Calculations on CsO₂RbZn (C2/m, #12) with r²SCAN yield a net magnetic moment μ of 0.0 Bohr magnetons per atom.

With r2SCAN+rVV10, we obtain for Ba₂Bi₂O₅ (C2/c, #15) a formation energy of -2.1 eV atom⁻¹.